Formula; Symmetry; Case; Functional; ΔE_sub [eV]
Ta2NiAl3; R-3m; indium on the aluminum site, 1 in every 12 substituted; r²SCAN+SOC; 1.6
MgAg2Zn; Fm-3m; Cd substituting for Mg, 1 in 8; r²SCAN; 0.5